DFT results

r2SCAN run on Al2SiO5 (space group #58), V_O (q = 0) defect (site 1 of 4), 32 atoms per supercell (remark: doubtful: the result may have an error that comes from the set-up or the analysis) finished: mean radial displacement of the defect's first coordination shell (positive outward) = -0.133 angstrom
r2SCAN run on Na2Cu4S3 (space group #12), V_S (q = 0) defect (site 3 of 3), 36 atoms per supercell finished: mean radial displacement of the defect's first coordination shell (positive outward) = -0.052 angstrom, maximum displacement of a host atom from its unrelaxed position = 0.256 angstrom